Relaxed structures from a DFT study of CH2CHC adsorbed on Co/Si-terminated CoSi(100) precovered with 9.4 SiCl per nm²

They can include metastable forms and reference structures, such as a clean host or a free molecule. Learned potentials proposed many of the starting structures, and made any amorphous part.

A slab (C3Cl11Co48H3Si59), relaxed in rev-vdW-DF2 with the first 48 atoms held:
124
Lattice="12.4992 0 0 -3.1248 9.3744 0 0 0 25" pbc="T T F"
Co 0 2.219 6
Co 6.25 2.219 6
Co 3.125 5.344 6
Co 9.374 5.344 6
Co 0 8.469 6
Co 6.25 8.469 6
Si 0.983 0 6.055
Si 7.232 0 6.055
Si 4.107 3.125 6.055
Si 10.357 3.125 6.055
Si 0.983 6.25 6.055
Si 7.232 6.25 6.055
Si 4.687 0.58 6.874
Si 10.937 0.58 6.874
Co 2.468 1.562 6.929
Co 8.718 1.562 6.929
Si 1.562 3.704 6.874
Si 7.812 3.704 6.874
Co -0.657 4.687 6.929
Co 5.593 4.687 6.929
Si -1.562 6.829 6.874
Si 4.687 6.829 6.874
Co 2.468 7.812 6.929
Co 8.718 7.812 6.929
Co 4.687 2.468 8.21
Co 10.937 2.468 8.21
Co 1.562 5.593 8.21
Co 7.812 5.593 8.21
Co -1.562 8.718 8.21
Co 4.687 8.718 8.21
Si 0.58 1.562 8.264
Si 6.829 1.562 8.264
Si 3.704 4.687 8.264
Si 9.954 4.687 8.264
Si 0.58 7.812 8.264
Si 6.829 7.812 8.264
Co 5.344 0 9.139
Co 11.594 0 9.139
Si 3.125 0.983 9.084
Si 9.374 0.983 9.084
Co 2.219 3.125 9.139
Co 8.469 3.125 9.139
Si 0 4.107 9.084
Si 6.25 4.107 9.084
Co -0.906 6.25 9.139
Co 5.344 6.25 9.139
Si 3.125 7.232 9.084
Si 9.374 7.232 9.084
Co 0.015 2.201 10.437
Co 6.259 2.207 10.408
Si 10.384 3.116 10.445
Co 3.156 5.348 10.415
Co 9.373 5.346 10.422
Co -0.022 8.436 10.439
Co 6.259 8.465 10.445
Si 4.119 9.338 10.446
Si 0.974 0.002 10.508
Si 4.119 3.141 10.469
Si 1.006 6.23 10.455
Si 7.228 6.277 10.491
Si 4.652 0.531 11.308
Si 10.94 0.589 11.317
Co 2.482 1.549 11.322
Co 8.723 1.587 11.286
Si 1.575 3.688 11.277
Si 7.774 3.715 11.281
Si -1.595 6.849 11.317
Si 4.68 6.834 11.338
Co 2.496 7.801 11.337
Co -0.613 4.698 11.352
Co 5.587 4.725 11.382
Co 8.694 7.841 11.393
Co 4.731 2.415 12.538
Si 10.025 4.589 12.546
Si 6.821 1.408 12.566
Co 10.971 2.451 12.626
Co 1.596 5.564 12.58
Si 0.639 7.645 12.608
Co 4.637 8.7 12.629
Co 7.849 5.594 12.653
Co -1.576 8.732 12.724
Si 0.637 1.542 12.84
Si 3.702 4.744 12.753
Si 6.801 7.861 12.821
Si 9.275 0.968 13.414
Co 2.272 3.107 13.439
Si 3.111 1.069 13.53
Co 8.441 3.183 13.54
Si 0.131 4.056 13.581
Si 6.26 4.301 13.561
Si 9.344 7.351 13.554
Co 2.09 9.27 13.602
Co -1.038 6.288 13.677
Co 11.426 0.161 13.782
Co 5.308 6.34 13.819
Si 3.027 7.122 13.824
C 6.322 2.528 14.018
Si 9.098 5.2 14.597
Si -0.196 8.331 14.671
C 5.725 1.632 15.015
Si 11.487 2.308 14.973
H 7.267 0.15 15.257
C 6.213 0.381 15.404
Si 9.151 2.577 15.53
Si 2.852 3.639 15.509
Si 4.753 4.987 15.517
Si -0.129 5.546 15.539
H 4.862 2.016 15.571
Si 5.953 7.587 15.606
Si 8.354 7.88 15.588
Si 9.968 0.376 15.769
Si 2.133 5.94 15.898
H 2.62 9.275 16.263
Cl 0.372 2.088 16.495
Cl 8.588 5.316 16.607
Cl 0.174 8.789 16.667
Cl 9.737 8.14 17.091
Cl 7.928 2.408 17.215
Cl 3.145 2.731 17.386
Cl 5.619 4.736 17.379
Cl -0.887 5.092 17.407
Cl 4.917 7.757 17.417
Cl 10.379 0.538 17.848
Cl 2.216 6.294 17.96
